DFT results

HSE run on cubic SrAg (Pm-3m), same cell size and shape as SrMg finished: calculated band gap = 0.00 eV
r2SCANh run on rhombohedral In3Ga5P2As6 (R3m), +3.6% [1-100]/[0001] shear strain finished: calculated band gap = 0.79 eV
HISS run on tetragonal PbGe4SeTe4 (I4/mmm) finished: calculated band gap = 0.70 eV
HSE03+SOC run on orthorhombic WRuAg2 (Ama2) finished: calculated band gap = 0.00 eV